compound, system, functional, remark, result
reaction Mo(CH3NCH2)(N(CH3)2)* → Mo(N(CH3)2)* + CH3NCH2* on Mo(111), -, harmonic transition-state theory on optB88-vdW//rev-vdW-DF2, the same calculation in rev-vdW-DF2 missed its lab check on barriers, "log10 of the forward rate constant in s⁻¹ (200 °C) 7.3; log10 of the forward rate constant in s⁻¹ (300 °C) 8.4; log10 of the forward rate constant in s⁻¹ (400 °C) 9.2; log10 of the backward rate constant in s⁻¹ (300 °C, per site at unit coverages) 7.5"
SiH4* → SiH3* + H* on Ru(0001) precovered with 7.9 O/nm², surface cell area 1.02 nm², harmonic transition-state theory on optB88-vdW//rev-vdW-DF2, the same calculation in rev-vdW-DF2 missed its lab check on clean surfaces' barriers; it may split as it lands, log10 of the forward rate constant in s⁻¹ (200 °C) 13.0; log10 of the forward rate constant in s⁻¹ (300 °C) 13.1; log10 of the forward rate constant in s⁻¹ (400 °C) 13.1